DFT results

crystal  space group  system  theory  remark  net spin magnetisation per cell [μ_B]  largest atomic spin magnetic moment [μ_B]
Mg3Zn2O5  I4/mmm, No. 139  neutral Vac(Zn), supercell of 50 atoms  DFT-PBEsol  doubtful: the moment doesn't fit the electron count, so bands are partly filled on this k-mesh  0.667  0.085
CsKHCl  P4mm, No. 99  neutral Vac(H), supercell of 32 atoms  PBEsol+D3(BJ)  -  1  0.119
GeSi5N8  Pm, No. 6  neutral Vac(N) (site 3 of 8), supercell of 28 atoms  DFT-r2SCAN  doubtful  0.500  0.051
InGaN2  P3m1  neutral In vacancy (site 2 of 3), 36-atom cell  PBE0  -  3  0.553
KNbO3  Pm  neutral Nb vacancy, 30-atom cell  MS2  -  1  0.810
Mg2CoO4  Fd-3m, No. 227  Na(Mg), sublattice concentration 1/8  WC  doubtful  0.001  2.969
CsInMoWO8  P3m1, No. 156  neutral Cs(i), supercell of 36 atoms  DFT-PBE  -  1  0.135
BST 50/50 (BaSrTi2O6)  Amm2, No. 38  P(O) (site 3 of 3), P doping level: 4.17%  optB88-vdW  -  1  0.533
NaGeTaO5  C2/c, No. 15  neutral Vac(Ta), supercell of 32 atoms  DFT-PBEsol  -  5  0.949
CuAu-ordered InGaSb2  -  neutral F(i), supercell of 32 atoms  DFT-PBEsol  doubtful  0.002  0.000
Ge3N4  I-43d  neutral N interstitial, 28-atom cell  DFT-PBE  -  1  0.170
LiSbSn2O6  R3  neutral Sn vacancy (site 1 of 2), 30-atom cell  DFT-HSE06  doubtful  0.500  0.086